Calculated properties

Calculations on CuAg2Co (P2/m, #10) with MACE-MPA-0 (machine-learned potential) (remark: without LO-TO splitting) yield a highest Γ-point phonon frequency of 211 1/cm.

With DFT (r2SCAN), we obtain for VTaO5 (P21/m, #11) (-3% (010) biaxial strain) an a of 3.799 Å, a cell parameter along the b axis of 3.808 Å, a lattice parameter c of 12.03 Å, a ρ_calc of 5.953 g/cc, a mean nearest-neighbor separation of 1.805 Å and a minimum first-shell distance around Ta of 1.880 Å.

Calculations on GeSi3O8 (Cmmm, #65) with rSCAN (remark: doubtful: it includes the strain energy of another functional's geometry) yield a formation enthalpy of -2.56 eV atom⁻¹.

Calculations on Sn2Ge2SSe3 (Pm, #6) (under an applied pressure of 4.5 GPa) with DFT (LDA) yield a mean atomic volume of 21.2 Å^3/atom.

Calculations on Zn2BNbAs4 (I-4, #82) with DFT-PBEsol yield a calculated bandgap energy of 0.00 eV.

Calculations on CoPt3Si4 (Pm, #6) with PET-OMat-S (machine-learned potential) yield a formation enthalpy of -0.64 eV atom⁻¹.

With DFT-PBE, we obtain for Ti4CN3 (Cmmm, #65) (+0.8% axial strain in the [001] direction) a mean atomic volume of 9.8 Å^3/atom.

Calculations on Cu3Co (R-3m, #166) with MS2 yield a DOS within ~0.2 eV of EF of 0.422 states/eV per atom, a ⟨vF⟩ of 6.118 10⁵ m/s, a spin polarization P close to the Fermi level of -29.52 % and a maximum site-projected spin moment of 1.828 Bohr magnetons.

With DFT-PBEsol, we obtain for HfPbO2S (P4/mmm, #123) a ρ_calc of 8.678 g/cc, a mean nearest-neighbor separation of 2.322 Å, an a of 4.104 Å, a lattice parameter c of 5.110 Å and a mean Pb-site bond distance (CN = 12) of 3.152 Å.

Calculations on NaTaN2 (R-3m) with GW (G₀W₀@PBE) yield a calculated bandgap energy of 1.99 eV.

Calculations on SnPb5S4Se2 (C2/m, #12) (under uniaxial strain of +3% in the [010] direction, other dimensions fixed) with DFT-PBE (remark: doubtful: the gap is so narrow that the bands may be inverted) yield a harmonic average of the effective mass of holes over crystal directions of 0.141 m_e.

With SevenNet-0+D3(BJ) (machine-learned potential), we obtain for CsPbBr2Cl (P4/mmm) (-1.6% biaxial strain in the (100) plane) a mean atomic volume of 39.0 Å^3/atom.